Computed values

With PBE+D4, we obtain for 2H-SiC in P63mc a calculated energy band gap of 2.4 eV. When it is measured, the band gap is 3.3 eV (2H, 298 K, indirect, approximate).